Calculated properties

Within RPBE//r2SCAN+rVV10, the reaction O-Zr(NMe2)3* + H2O + H2O → O-Zr(NMe2)2(OH)* + HNMe2 + H2O (co-reactant's ligand exchange; following O-H* + Zr(NMe2)4 → O-Zr(NMe2)3* + HNMe2; the grafted Zr is bonded to one O and one OH of the surface) on α-cristobalite SiO2(101) with 4.9 single silanols per nm² (1.63 nm² cell) (remark: r2SCAN+rVV10 missed its lab check on barriers; a barrierless path may exist) is found to have a transition-state energy relative to the adsorbed state of 0.30 eV, a relative energy of the transition state (zero = separated reactants) of 0.16 eV, an energy barrier of the reverse surface reaction, from adsorbed products of 0.64 eV and an effective energy barrier including the desorption step (largest climb from any state to any later state) of 0.30 eV.
The etch step (*Si)2(*SiBr)SiBr + Br2(g) → (*Si)(*SiBr)SiBr2 + *SiBr (Br2 breaking the Si-Si back bond) on silicon (100)-(2×1) with a single bromine on each dimer atom (1.18 nm² surface cell) was studied in HSE06-D3(BJ)//r2SCAN+rVV10 (remark: r2SCAN+rVV10 missed its lab check on barriers; a lower path may exist), where its ΔE‡ relative to the adsorbed state equals 2.31 eV, its apparent activation barrier relative to the separated reactants equals 2.03 eV, its reverse reaction barrier equals 2.20 eV and its max_(i<j) (E$_j$ − E$_i$) along the reaction path equals 2.31 eV.
Within rev-vdW-DF2//r2SCAN+rVV10, the reaction H* + H* → H2(g) (recombinative desorption) at the two atoms of one dimer (Ge-H and Ge-H) on strained Ge(001)-2x1:H (−3.0% in-plane, negative for compression) (2.41 nm² surface cell) (remark: r2SCAN+rVV10 missed its lab check on barriers) is found to have an activation energy of 1.93 eV and an energy barrier of the reverse surface reaction, from adsorbed products of 1.05 eV.
Within ωB97M-V//r2SCAN+rVV10, the reaction N-H* + SiH4 → N-SiH3* + H2 on a-Si$_3$N$_4$ slab terminated by NH$_2$ (4.3 nm⁻²) and NH (4.3 nm⁻²) (1.16 nm² supercell) (remark: r2SCAN+rVV10 missed its lab check on barriers; its edge-sharing tetrahedra may be unusually reactive; one patch of a glass that a learned potential made; the saddle may be that of another motion; the slab has a lower form) is found to have a ΔE‡ (from the adsorbed state) of 1.59 eV and a ΔE$_{TS}$ (vs. separated reactants) of 1.17 eV.
The etch step ClF3(g) → ClF (near the surface, with no covalent bond to it) + F (on 1 Hf) + F (on 1 O) (ClF3 breaking its Cl-F bond) on bare a-HfO$_2$ (1.19 nm² surface cell) was studied in r2SCAN+rVV10 (remark: not checked against measurements; no saddle was found; one patch of a glass that a learned potential made), where its barrier height measured from the initial state of the reaction path equals 0.00 eV.
The reaction SiH2Cl2(g) → SiH2Cl* + Cl* (dissociative adsorption; SiH2Cl goes to the Ge atom and Cl to the Si atom) at two bonded surface atoms (bare Si and bare Ge) on H-covered Si(110) surface, apart from the reacting sites (1.25 nm² surface cell) was studied in HSE06-D3(BJ)//r2SCAN+rVV10 with a ωB97M-V cluster correction (remark: r2SCAN+rVV10 missed its lab check on barriers), where its transition-state energy relative to the adsorbed state equals 0.23 eV, its relative energy of the transition state (zero = separated reactants) equals -0.26 eV, its E$_a$,rev equals 1.93 eV and its ΔE‡_overall, largest rise from any state to a subsequent one equals 0.23 eV.
Within optB88-vdW//r2SCAN+rVV10, the reaction C6H5FN* + H* → FC6H4NH2 at a full inhibitor layer of FC6H4NH2 (bound by FC6H4NH2 + OH* → C6H5NF* + H2O; 3.6 per nm²) on amorphous Al2O3 with 7.2 OH per nm² (1.11 nm² cell) (remark: r2SCAN+rVV10 missed its lab check on layers' densities and losses; one patch of a glass that a learned potential made; the slab has a lower form) is found to have an activation barrier of 0.79 eV, an energy change of reaction, with the products still adsorbed of 0.21 eV, an overall reaction energy to the desorbed, non-interacting products of 1.50 eV and a ΔE$_{des}$ (gaseous product) of 1.29 eV.
The reaction P (adatom) + Ge (top layer) → P (top layer) + Ge (adatom) (an adatom's exchange into the top layer) on clean Ge(001)-(2×1) (2.56 nm² surface cell) was studied in RPBE//r2SCAN+rVV10 (remark: not checked against measurements), where its activation energy equals 0.55 eV and its E$_a$,rev equals 0.82 eV.